Relaxed structures from a DFT study of interstitial C near the interface of nitrided SiO2 on the polar faces of 4H-SiC

They can include metastable forms and reference structures, such as a clean host or a free molecule. Learned potentials proposed many of the starting structures, and made any amorphous part.

A periodic cell (C84H3N13O62Si122), relaxed in r2SCAN:
284
Lattice="11.0972 0 0 -0.4268 11.089 0 -0.4669 -0.38 26.8402" pbc="T T T"
C 7.988 0.688 0.539
C 2.028 2.044 0.708
C 6.343 6.5 0.75
C 3.289 7.272 0.685
C 0.21 7.932 0.677
C 10.131 2.925 0.792
N 5.009 1.361 0.914
C 1.217 5.041 0.853
N 8.377 8.768 0.877
N 5.41 9.549 0.857
N 2.453 10.233 0.931
N 10.545 10.954 0.889
N 7.097 3.592 0.965
N 4.199 4.266 0.96
N 9.248 5.806 0.996
Si 7.107 9.99 1.246
Si 9.732 1.119 1.302
Si 6.684 1.888 1.345
Si 5.031 7.836 1.272
Si 1.996 8.534 1.321
Si 10.047 9.272 1.286
Si 1.579 0.308 1.35
Si 3.762 2.572 1.353
Si 0.766 3.316 1.42
Si 8.777 4.119 1.427
Si 5.845 4.76 1.43
Si 2.95 5.495 1.412
Si 8.05 7.059 1.399
Si 4.143 10.742 1.35
Si -0.16 6.231 1.453
C 1.582 0.36 3.238
C 9.688 1.115 3.208
C 6.715 1.842 3.236
C 3.718 2.573 3.249
C 4.998 7.754 3.188
C 1.994 8.475 3.216
C 10.126 9.22 3.2
C 7.135 10.01 3.175
C 4.148 10.717 3.236
C 0.749 3.314 3.286
C 8.833 4.07 3.294
C 5.859 4.811 3.298
C 2.889 5.539 3.277
C -0.123 6.265 3.301
C 7.983 7.04 3.275
Si 3.716 8.988 3.845
Si 8.842 10.469 3.841
Si 6.287 0.124 3.862
Si 3.291 0.852 3.878
Si 0.304 1.585 3.879
Si 8.413 2.334 3.886
Si 5.43 3.072 3.896
Si 2.458 3.807 3.905
Si 10.55 4.539 3.915
Si 7.559 5.311 3.919
Si 4.585 6.045 3.898
Si 1.59 6.753 3.877
Si 9.693 7.521 3.899
Si 6.702 8.281 3.854
Si 0.722 9.721 3.857
C 3.713 8.987 5.75
C 0.728 9.714 5.75
C 6.295 0.126 5.758
C 3.298 0.856 5.77
C 0.308 1.583 5.772
C 8.424 2.331 5.781
C 5.437 3.076 5.789
C 2.452 3.807 5.79
C 10.551 4.541 5.795
C 7.561 5.308 5.803
C 4.58 6.048 5.79
C 1.582 6.738 5.75
C 9.692 7.519 5.79
C 6.697 8.269 5.767
C 8.843 10.462 5.753
Si 1.996 8.453 6.344
Si 1.591 0.347 6.385
Si 9.702 1.089 6.4
Si 6.719 1.845 6.409
Si 3.73 2.578 6.411
Si 0.742 3.309 6.408
Si 8.838 4.064 6.404
Si 5.853 4.81 6.42
Si 2.874 5.535 6.402
Si -0.128 6.274 6.396
Si 7.98 7.036 6.416
Si 4.993 7.774 6.41
Si 10.124 9.243 6.409
Si 7.135 9.986 6.403
Si 4.165 10.723 6.37
C 1.974 8.405 8.192
C 1.627 0.317 8.273
C 9.718 1.081 8.289
C 6.727 1.858 8.301
C 3.736 2.587 8.3
C 0.745 3.301 8.294
C 8.832 4.071 8.278
C 5.847 4.816 8.313
C 2.873 5.531 8.286
C -0.144 6.272 8.275
C 7.978 7.039 8.313
C 4.984 7.779 8.311
C 10.124 9.251 8.314
C 7.131 9.989 8.305
C 4.183 10.739 8.255
Si 2.503 10.093 8.744
Si 8.004 0.624 8.939
Si 5.02 1.373 8.931
Si 2.045 2.037 8.911
Si 10.1 2.822 8.876
Si 7.138 3.592 8.936
Si 4.141 4.314 8.948
Si 1.157 5.067 8.89
Si 9.258 5.788 8.929
Si 6.263 6.55 8.943
Si 3.272 7.255 8.928
Si 0.276 7.986 8.926
Si 8.412 8.771 8.943
Si 5.413 9.505 8.949
Si -0.067 -0.127 8.965
C 2.357 9.735 10.475
C 10.08 2.839 10.732
C 8 0.653 10.846
C 5.09 1.493 10.827
C 2.034 2.1 10.791
C 7.151 3.643 10.836
C 1.138 5.103 10.761
C 9.227 5.787 10.834
C 6.245 6.58 10.841
C 3.246 7.227 10.848
C 0.153 7.927 10.849
C 8.396 8.796 10.842
C -0.081 -0.094 10.899
C 4.141 4.338 10.862
C 5.391 9.544 10.863
Si 0.712 3.352 11.188
C 2.547 10.779 11.305
Si 7.965 7.062 11.441
Si 1.833 8.318 11.449
Si 4.739 -0.156 11.546
Si 9.708 1.153 11.467
Si 6.755 1.941 11.459
Si 3.716 2.624 11.481
Si 8.855 4.076 11.451
Si 5.854 4.851 11.482
Si 2.827 5.521 11.493
Si -0.19 6.236 11.496
Si 4.938 7.79 11.487
Si 10.101 9.275 11.495
Si 7.117 10.022 11.472
Si 1.479 0.56 11.769
C 0.708 3.341 12.921
C 6.689 1.918 13.339
C 7.977 7.081 13.31
C 1.928 8.522 13.337
C 9.709 1.201 13.371
C 3.677 2.634 13.403
C 8.887 4.079 13.377
C 5.886 4.86 13.399
C 2.804 5.526 13.434
C 4.941 7.751 13.408
C 10.095 9.331 13.407
C 7.104 10.035 13.368
C 4.162 10.767 13.431
C -0.157 6.272 13.452
C 1.525 0.497 13.698
Si 2.192 3.769 13.92
Si -0.396 4.426 13.931
Si 7.641 5.357 13.937
Si 3.658 9.016 13.905
Si 6.276 0.196 14.007
Si 0.309 1.903 14.026
Si 8.4 2.393 13.96
Si 5.417 3.158 14.01
Si 9.652 7.605 13.973
Si 6.673 8.287 13.977
Si 8.796 10.578 13.972
Si 3.325 0.929 14.091
Si 4.531 5.992 14.059
Si 1.54 6.755 14.085
Si 0.686 9.772 14.113
C 0.703 3.394 15.25
H 6.673 8.266 15.459
O 3.442 8.96 15.529
O 8.411 2.23 15.604
O 7.922 5.48 15.555
O 8.568 10.765 15.612
N 6.332 0.454 15.745
O 3.661 1.014 15.707
O 4.534 5.711 15.704
N 9.483 7.796 15.688
N 5.388 3.144 15.773
N 0.719 9.43 15.85
N 1.609 6.806 15.865
Si 7.955 0.792 16.237
Si 5.09 1.512 16.34
H 0.691 3.397 16.339
Si 2.117 8.442 16.306
Si 8.961 6.343 16.448
Si 4.999 4.532 16.746
O 10.328 5.464 16.721
Si 10.457 8.786 16.725
Si 0.592 6.265 17.185
O 6.109 5.203 17.73
O 0.021 7.694 17.744
O 7.961 0.898 17.816
O 3.903 3.959 17.843
O 8.212 6.8 17.774
O 2.609 8.414 17.824
O 9.745 9.702 17.854
O 4.953 1.571 17.957
Si 6.865 6.372 18.544
O 1.152 5.659 18.605
O 5.947 7.697 18.704
O 0.281 0.666 18.84
Si 4.004 2.627 18.777
O 2.532 1.995 18.978
Si 10.012 10.485 19.238
Si 7.634 0.403 19.31
O 6.038 10.361 19.339
Si 2.473 8.859 19.359
O 2.069 10.424 19.352
Si 1.73 0.747 19.572
O 9.012 -0.227 19.832
Si 5.537 8.86 19.756
O 7.43 5.818 19.947
Si 0.683 6.38 20.025
O 3.947 8.803 20.008
O 10.14 6.225 20.119
O 1.44 7.837 20.093
O 7.41 1.75 20.168
O 4.625 2.859 20.242
O -0.366 9.808 20.563
Si 8.803 5.535 20.759
O 8.927 3.908 20.886
O 1.434 0.859 21.176
O 6.233 8.457 21.151
Si 7.924 2.722 21.37
O 1.194 5.649 21.384
Si 5.131 2.629 21.756
Si 0.219 10.671 21.832
O 6.553 3.39 21.939
O 5.432 1.078 22.148
O 8.572 6.166 22.219
O 7.588 10.437 22.175
O 8.666 1.843 22.515
Si 6.602 9.212 22.515
O 10.531 0.041 22.773
O 3.984 3.117 22.767
O 1.27 9.897 22.794
Si 8.978 0.33 23.01
Si 1.292 5.78 22.989
O 5.296 9.81 23.247
O 2.346 6.921 23.435
Si 5.276 0.242 23.528
O 1.829 4.372 23.547
Si 7.725 6.618 23.496
O 7.33 8.172 23.47
O 6.394 5.708 23.658
O -0.103 6.122 23.719
O 3.716 0.232 23.869
Si 3.179 3.662 24.045
Si 2.04 10.354 24.154
O 8.634 0.008 24.577
O 4.59 7.315 24.691
O 6.144 0.865 24.767
O 4.196 4.681 24.784
Si 5.297 5.859 24.825
O 8.634 6.527 24.809
Si 2.993 7.519 24.782
O 2.58 9.056 24.926
O 1.502 0.123 25.117
O 2.642 2.532 25.07
Si 10.125 6.041 25.084
O -0.057 2.148 25.2
O 8.265 2.364 25.346
O 9.982 4.458 25.448
Si 7.602 0.859 25.511
Si 1.419 1.643 25.675
Si 9.732 2.902 25.814
O 2.525 6.693 26.107
O -0.284 7.132 26.107
O 6.137 5.854 26.199
H 0.793 4.663 26.603

A periodic cell (C84H3N13O62Si122), relaxed in r2SCAN:
284
Lattice="11.0972 0 0 -0.4268 11.089 0 -0.4669 -0.38 26.8402" pbc="T T T"
C 7.988 0.688 0.539
C 2.029 2.044 0.708
C 6.343 6.5 0.75
C 3.289 7.272 0.685
C 0.21 7.932 0.678
C 10.132 2.925 0.792
N 5.01 1.361 0.914
C 1.217 5.041 0.853
N 8.377 8.768 0.877
N 5.41 9.549 0.857
N 2.453 10.233 0.931
N 10.545 10.954 0.889
N 7.097 3.592 0.965
N 4.199 4.266 0.96
N 9.248 5.806 0.996
Si 7.108 9.99 1.245
Si 9.732 1.119 1.302
Si 6.684 1.888 1.345
Si 5.031 7.836 1.272
Si 1.996 8.534 1.322
Si 10.047 9.272 1.287
Si 1.579 0.308 1.35
Si 3.762 2.572 1.353
Si 0.766 3.316 1.42
Si 8.777 4.119 1.427
Si 5.845 4.76 1.43
Si 2.95 5.495 1.412
Si 8.05 7.059 1.399
Si 4.143 10.742 1.35
Si -0.16 6.231 1.453
C 1.582 0.36 3.238
C 9.688 1.116 3.208
C 6.715 1.842 3.236
C 3.718 2.574 3.249
C 4.998 7.754 3.188
C 1.994 8.475 3.216
C 10.126 9.22 3.2
C 7.135 10.01 3.175
C 4.148 10.717 3.236
C 0.749 3.314 3.286
C 8.833 4.07 3.294
C 5.859 4.811 3.298
C 2.889 5.539 3.277
C -0.123 6.265 3.301
C 7.983 7.04 3.275
Si 3.716 8.988 3.846
Si 8.842 10.469 3.841
Si 6.287 0.124 3.862
Si 3.291 0.852 3.878
Si 0.304 1.585 3.879
Si 8.413 2.334 3.886
Si 5.43 3.072 3.896
Si 2.458 3.807 3.905
Si 10.55 4.539 3.915
Si 7.56 5.311 3.919
Si 4.585 6.046 3.898
Si 1.59 6.753 3.877
Si 9.693 7.521 3.899
Si 6.702 8.281 3.854
Si 0.722 9.721 3.857
C 3.713 8.987 5.75
C 6.295 0.126 5.758
C 3.298 0.856 5.77
C 0.308 1.583 5.772
C 8.424 2.331 5.781
C 5.437 3.076 5.789
C 2.452 3.807 5.79
C 10.552 4.541 5.795
C 7.561 5.308 5.803
C 4.58 6.048 5.79
C 1.582 6.738 5.75
C 9.692 7.519 5.79
C 6.697 8.269 5.767
C 0.728 9.714 5.75
C 8.843 10.462 5.753
Si 1.996 8.453 6.344
Si 1.591 0.347 6.385
Si 9.702 1.089 6.4
Si 6.719 1.845 6.409
Si 3.731 2.578 6.412
Si 0.742 3.309 6.408
Si 8.838 4.064 6.404
Si 5.853 4.81 6.42
Si 2.874 5.535 6.403
Si -0.128 6.274 6.396
Si 7.981 7.036 6.416
Si 4.993 7.774 6.41
Si 10.124 9.243 6.409
Si 7.135 9.986 6.403
Si 4.165 10.723 6.371
C 1.974 8.405 8.192
C 1.627 0.317 8.273
C 9.718 1.081 8.289
C 6.727 1.858 8.301
C 3.736 2.586 8.301
C 0.745 3.301 8.294
C 8.832 4.071 8.278
C 5.847 4.816 8.313
C 2.873 5.531 8.286
C -0.144 6.272 8.275
C 7.978 7.039 8.313
C 4.984 7.779 8.311
C 10.124 9.251 8.314
C 7.131 9.989 8.305
C 4.183 10.739 8.255
Si 2.503 10.093 8.744
Si 8.004 0.624 8.939
Si 5.02 1.372 8.931
Si 2.045 2.037 8.911
Si 10.101 2.822 8.876
Si 7.138 3.592 8.936
Si 4.141 4.314 8.948
Si 1.157 5.067 8.89
Si 9.258 5.788 8.929
Si 6.263 6.55 8.943
Si 3.272 7.255 8.928
Si 0.276 7.986 8.926
Si 8.412 8.771 8.943
Si 5.413 9.505 8.95
Si -0.067 -0.127 8.965
C 2.357 9.735 10.475
C 10.081 2.839 10.732
C 8 0.653 10.846
C 5.09 1.493 10.827
C 2.034 2.1 10.791
C 7.151 3.643 10.836
C 1.138 5.103 10.761
C 9.227 5.787 10.834
C 6.245 6.58 10.841
C 3.246 7.227 10.849
C 0.154 7.928 10.849
C 8.396 8.796 10.842
C -0.081 -0.094 10.899
C 4.141 4.338 10.862
C 5.391 9.544 10.863
Si 0.712 3.352 11.188
C 2.547 10.778 11.306
Si 7.965 7.062 11.441
Si 1.833 8.319 11.45
Si 4.739 -0.157 11.546
Si 9.708 1.153 11.467
Si 6.755 1.941 11.459
Si 3.716 2.624 11.481
Si 8.855 4.076 11.45
Si 5.854 4.851 11.482
Si 2.827 5.521 11.493
Si -0.19 6.236 11.496
Si 4.938 7.79 11.487
Si 10.101 9.275 11.495
Si 7.117 10.021 11.472
Si 1.479 0.56 11.769
C 0.708 3.341 12.921
C 6.689 1.918 13.338
C 7.977 7.081 13.31
C 1.928 8.522 13.337
C 9.709 1.202 13.371
C 3.677 2.634 13.403
C 8.887 4.079 13.377
C 5.886 4.86 13.399
C 2.804 5.525 13.434
C 4.941 7.751 13.408
C 10.095 9.331 13.407
C 7.104 10.035 13.367
C 4.162 10.767 13.431
C -0.157 6.272 13.452
C 1.525 0.497 13.699
Si 2.192 3.769 13.92
Si -0.396 4.426 13.931
Si 7.642 5.357 13.937
Si 3.658 9.016 13.905
Si 6.276 0.196 14.007
Si 0.309 1.903 14.027
Si 8.4 2.393 13.96
Si 5.418 3.158 14.01
Si 9.652 7.605 13.973
Si 6.673 8.287 13.977
Si 8.796 10.578 13.972
Si 3.325 0.928 14.091
Si 4.531 5.992 14.059
Si 1.54 6.755 14.085
Si 0.686 9.772 14.113
C 0.703 3.394 15.25
H 6.673 8.267 15.459
O 3.442 8.96 15.529
O 8.411 2.23 15.604
O 7.922 5.48 15.555
O 8.568 10.765 15.612
N 6.332 0.454 15.745
O 3.662 1.014 15.707
O 4.534 5.711 15.704
N 9.483 7.796 15.688
N 5.388 3.144 15.773
N 0.719 9.43 15.85
N 1.609 6.806 15.865
Si 7.955 0.792 16.237
Si 5.091 1.512 16.341
H 0.691 3.397 16.339
Si 2.117 8.442 16.306
Si 8.961 6.342 16.448
Si 5 4.532 16.746
O 10.328 5.464 16.721
Si 10.457 8.786 16.725
Si 0.592 6.265 17.185
O 6.109 5.202 17.73
O 0.021 7.694 17.744
O 7.962 0.899 17.815
O 3.903 3.959 17.843
O 8.211 6.8 17.775
O 2.609 8.412 17.824
O 9.745 9.702 17.854
O 4.953 1.572 17.957
Si 6.865 6.372 18.544
O 1.152 5.659 18.605
O 5.947 7.697 18.704
O 0.281 0.667 18.841
Si 4.004 2.627 18.778
O 2.532 1.995 18.978
Si 10.011 10.485 19.238
Si 7.634 0.403 19.309
O 2.067 10.423 19.349
O 6.038 10.36 19.337
Si 2.472 8.858 19.358
Si 1.73 0.746 19.571
O 9.012 -0.226 19.832
Si 5.536 8.86 19.756
O 7.429 5.82 19.948
Si 0.682 6.38 20.025
O 3.946 8.805 20.008
O 10.14 6.226 20.119
O 1.44 7.837 20.093
O 7.407 1.75 20.167
O 4.624 2.86 20.242
O -0.366 9.808 20.564
Si 8.803 5.534 20.759
O 8.926 3.906 20.882
O 1.435 0.859 21.175
O 6.232 8.458 21.151
Si 7.924 2.722 21.368
O 1.193 5.65 21.385
Si 5.131 2.629 21.757
Si 0.219 10.671 21.832
O 6.553 3.39 21.939
O 5.432 1.077 22.147
O 8.573 6.16 22.221
O 7.589 10.436 22.175
O 8.667 1.843 22.513
Si 6.603 9.212 22.515
O 10.532 0.042 22.773
O 3.985 3.116 22.768
O 1.27 9.897 22.794
Si 8.978 0.331 23.009
Si 1.292 5.78 22.989
O 5.298 9.81 23.249
O 2.346 6.92 23.435
Si 5.276 0.242 23.528
O 1.829 4.372 23.546
Si 7.725 6.616 23.496
O 7.332 8.17 23.467
O 6.394 5.708 23.658
O -0.103 6.123 23.72
O 3.716 0.231 23.868
Si 3.179 3.662 24.045
Si 2.04 10.354 24.154
O 8.633 0.009 24.576
O 4.591 7.315 24.692
O 6.144 0.866 24.767
O 4.195 4.682 24.784
Si 5.297 5.859 24.826
O 8.633 6.527 24.81
Si 2.993 7.519 24.782
O 2.58 9.056 24.926
O 1.503 0.123 25.117
O 2.642 2.532 25.07
Si 10.125 6.041 25.084
O -0.057 2.148 25.2
O 8.265 2.364 25.346
O 9.983 4.458 25.448
Si 7.602 0.859 25.51
Si 1.42 1.643 25.675
Si 9.733 2.902 25.814
O 2.525 6.693 26.107
O -0.284 7.133 26.107
O 6.137 5.853 26.2
H 0.793 4.664 26.603

A periodic cell (C84H3N13O62Si122), relaxed in r2SCAN:
284
Lattice="11.0972 0 0 -0.4268 11.089 0 -0.4669 -0.38 26.8402" pbc="T T T"
C 7.976 0.704 0.527
C 2.013 2.06 0.706
C 6.329 6.52 0.744
C 3.274 7.289 0.681
C 0.197 7.952 0.673
C 10.117 2.942 0.783
C 1.204 5.061 0.849
N 4.992 1.379 0.906
N 8.362 8.788 0.872
N 5.393 9.568 0.851
N 2.437 10.252 0.927
N 10.531 10.973 0.883
N 7.08 3.611 0.954
N 4.18 4.287 0.959
N 9.237 5.828 0.991
Si 7.091 10.009 1.238
Si 1.563 0.326 1.347
Si 9.716 1.138 1.293
Si 6.668 1.905 1.331
Si 3.745 2.591 1.347
Si 5.015 7.855 1.268
Si 1.982 8.553 1.317
Si 10.033 9.291 1.279
Si 4.126 10.76 1.345
Si 0.751 3.335 1.412
Si 8.762 4.139 1.413
Si 5.828 4.78 1.421
Si 2.932 5.517 1.413
Si -0.171 6.253 1.449
Si 8.036 7.079 1.391
C 1.564 0.38 3.234
C 9.668 1.136 3.196
C 6.696 1.859 3.222
C 3.7 2.594 3.243
C 4.98 7.775 3.185
C 1.98 8.498 3.214
C 10.111 9.24 3.193
C 7.114 10.031 3.168
C 4.13 10.735 3.233
C 0.731 3.338 3.277
C 8.815 4.092 3.28
C 5.841 4.832 3.287
C 2.87 5.566 3.279
C -0.133 6.29 3.299
C 7.965 7.06 3.265
Si 6.685 8.3 3.847
Si 3.698 9.008 3.848
Si 8.822 10.489 3.827
Si 6.264 0.143 3.861
Si 3.274 0.871 3.872
Si 0.285 1.607 3.865
Si 8.39 2.357 3.869
Si 5.415 3.093 3.88
Si 2.441 3.832 3.896
Si 10.53 4.565 3.902
Si 7.541 5.332 3.907
Si 4.569 6.066 3.893
Si 1.577 6.786 3.891
Si 9.675 7.538 3.887
Si 0.708 9.739 3.854
C 8.819 10.482 5.734
C 6.264 0.142 5.763
C 3.278 0.876 5.766
C 0.283 1.61 5.754
C 8.392 2.357 5.762
C 5.422 3.098 5.768
C 2.434 3.837 5.779
C 10.528 4.575 5.779
C 7.54 5.328 5.79
C 4.564 6.067 5.784
C 1.572 6.788 5.78
C 9.671 7.534 5.772
C 6.679 8.286 5.759
C 3.697 9.006 5.758
C 0.711 9.735 5.75
Si 1.566 0.372 6.368
Si 9.668 1.117 6.363
Si 6.69 1.863 6.403
Si 3.721 2.604 6.383
Si 0.715 3.344 6.375
Si 8.815 4.088 6.391
Si 5.836 4.827 6.411
Si 2.86 5.564 6.406
Si -0.144 6.305 6.395
Si 7.962 7.053 6.405
Si 4.979 7.788 6.409
Si 1.992 8.509 6.395
Si 10.099 9.253 6.38
Si 7.113 10.001 6.393
Si 4.131 10.734 6.391
C 1.567 0.37 8.25
C 9.66 1.117 8.237
C 0.711 3.352 8.247
C 6.684 1.866 8.299
C 3.731 2.611 8.256
C 8.81 4.092 8.267
C 5.832 4.826 8.303
C 2.861 5.564 8.292
C -0.149 6.311 8.277
C 7.963 7.049 8.301
C 4.975 7.784 8.306
C 1.989 8.504 8.289
C 10.098 9.249 8.267
C 7.111 9.998 8.293
C 4.133 10.733 8.288
Si 2.023 2.116 8.81
Si 10.08 2.843 8.846
Si 10.933 -0.112 8.861
Si 7.966 0.635 8.924
Si 4.974 1.37 8.94
Si 7.113 3.595 8.928
Si 4.129 4.327 8.946
Si 1.145 5.095 8.885
Si 9.25 5.809 8.921
Si 6.255 6.552 8.94
Si 0.277 8.026 8.931
Si 8.397 8.775 8.931
Si 2.431 10.22 8.897
Si 3.27 7.283 8.953
Si 5.404 9.502 8.95
C 2.04 2.129 10.645
C -0.17 -0.108 10.736
C 10.077 2.841 10.703
C 7.971 0.641 10.826
C 7.122 3.599 10.826
C 1.144 5.1 10.759
C 9.256 5.806 10.825
C 6.259 6.553 10.838
C 0.268 8.022 10.849
C 8.405 8.784 10.834
C 2.426 10.205 10.795
C 4.965 1.37 10.852
C 4.13 4.324 10.862
C 3.258 7.28 10.87
C 5.394 9.5 10.86
Si 1.555 0.415 11.17
Si 0.72 3.323 11.161
Si 9.702 1.145 11.411
Si 8.851 4.067 11.425
Si 7.976 7.053 11.436
Si 6.681 1.875 11.451
Si 3.675 2.593 11.502
Si 5.849 4.826 11.476
Si 2.831 5.544 11.49
Si -0.136 6.282 11.477
Si 4.969 7.763 11.5
Si 1.96 8.511 11.5
Si 10.119 9.288 11.466
Si 7.109 10.007 11.461
Si 4.105 10.739 11.507
C 1.923 0.588 12.881
C 0.754 3.268 12.902
C 9.733 1.162 13.313
C 6.683 1.885 13.326
C 8.9 4.052 13.345
C 7.995 7.062 13.305
C 3.696 2.647 13.45
C 5.904 4.841 13.386
C 2.814 5.517 13.426
C -0.134 6.254 13.432
C 4.959 7.727 13.425
C 1.945 8.521 13.413
C 10.129 9.317 13.401
C 7.122 10.012 13.354
C 4.14 10.707 13.425
Si 8.411 2.357 13.917
Si 2.218 3.751 13.919
Si -0.379 4.394 13.883
Si 7.654 5.331 13.919
Si 8.822 10.55 13.949
Si 6.275 0.157 13.987
Si 0.278 1.867 14.05
Si 5.44 3.148 14.021
Si 9.669 7.577 13.969
Si 6.693 8.267 13.978
Si 3.679 8.984 13.978
Si 3.355 0.91 14.141
Si 4.549 5.966 14.056
Si 1.555 6.725 14.096
C 1.546 0.433 14.233
Si 0.672 9.685 14.259
C 0.705 3.389 15.224
O 7.925 5.43 15.54
H 6.711 8.258 15.46
O 8.482 2.19 15.559
O 3.479 8.868 15.602
O 8.651 10.731 15.594
N 6.419 0.417 15.727
O 3.832 1.02 15.739
O 4.55 5.675 15.697
N 9.505 7.73 15.69
N 5.509 3.144 15.78
N 1.617 6.705 15.886
N 0.737 9.291 15.956
Si 8.034 0.754 16.21
H 0.674 3.381 16.312
Si 5.232 1.513 16.361
Si 8.972 6.272 16.439
Si 2.154 8.319 16.36
Si 5.036 4.507 16.741
O 10.328 5.377 16.717
Si 10.454 8.68 16.789
Si 0.593 6.165 17.206
O 8.03 0.882 17.79
O 3.921 3.91 17.807
O 6.108 5.195 17.751
O 8.234 6.743 17.767
O -0.002 7.573 17.797
O 2.639 8.242 17.875
O 9.724 9.605 17.897
O 5.102 1.59 17.984
Si 6.88 6.362 18.546
O 1.153 5.568 18.632
O 5.981 7.703 18.683
O 0.315 0.59 18.795
Si 4.051 2.586 18.751
O 2.602 1.885 18.896
Si 10.02 10.444 19.243
Si 7.66 0.405 19.284
O 2.076 10.328 19.31
O 6.068 10.356 19.315
Si 2.502 8.773 19.381
Si 1.771 0.669 19.514
Si 5.569 8.856 19.743
O 9.037 -0.206 19.836
O 7.43 5.831 19.962
Si 0.687 6.322 20.038
O 3.982 8.778 20.023
O 7.409 1.749 20.142
O 10.144 6.203 20.136
O 1.463 7.77 20.131
O 4.588 2.862 20.242
O -0.363 9.779 20.575
Si 8.801 5.526 20.769
O 8.917 3.899 20.878
O 1.48 0.818 21.119
O 6.279 8.457 21.132
Si 7.91 2.716 21.353
O 1.185 5.588 21.402
Si 5.111 2.632 21.749
Si 0.236 10.67 21.816
O 6.538 3.387 21.918
O 5.414 1.08 22.134
O 8.573 6.149 22.233
O 7.62 10.427 22.177
O 8.646 1.845 22.506
Si 6.622 9.211 22.503
O 10.555 0.09 22.745
O 3.975 3.124 22.772
O 1.269 9.9 22.799
Si 8.996 0.341 23
Si 1.283 5.766 23.001
O 5.304 9.811 23.214
O 2.336 6.916 23.429
Si 5.276 0.237 23.51
Si 7.72 6.614 23.5
O 7.325 8.167 23.471
O 1.818 4.371 23.59
O 6.388 5.706 23.657
O -0.111 6.13 23.722
O 3.722 0.222 23.875
Si 3.179 3.661 24.058
Si 2.037 10.355 24.158
O 8.657 0.024 24.571
O 6.154 0.858 24.744
O 4.578 7.318 24.677
O 4.197 4.68 24.795
Si 5.29 5.865 24.822
O 8.623 6.533 24.818
Si 2.981 7.518 24.775
O 2.565 9.053 24.93
O 1.498 0.128 25.118
O 2.651 2.523 25.079
Si 10.117 6.052 25.085
O -0.061 2.159 25.194
O 8.259 2.375 25.334
O 9.978 4.469 25.447
Si 7.607 0.866 25.494
Si 1.413 1.649 25.673
Si 9.727 2.913 25.805
O 2.518 6.694 26.104
O -0.292 7.149 26.104
O 6.13 5.878 26.195
H 0.784 4.686 26.599
